Compound & Space group & Functional & Transverse speed of sound in a polycrystal [km/s] & Elastic Debye temperature [K] \\
\hline
ordered CsBr0.5Cl0.5 & Fm-3m & r2SCAN & 1.501 & 147.8 \\